DFT results

rev-vdW-DF2 gives solid In2(tmeda)(Me)6 (molecular crystal, space group P21/c, 2 formula units per primitive cell, hypothetical packing copied from the Ga analogue) (remark: the real compound may be bridged, and far less volatile) an In-C bond length (avg.) of 2.202 Å, an In-N bond length (avg.) of 2.445 Å, a nearest C–H distance between neighboring molecules of 2.75 Å, a shortest intermolecular hydrogen–hydrogen contact distance of 2.18 Å, a shortest intermolecular carbon–carbon contact distance of 3.57 Å and a nearest In–C distance between neighboring molecules of 4.07 Å.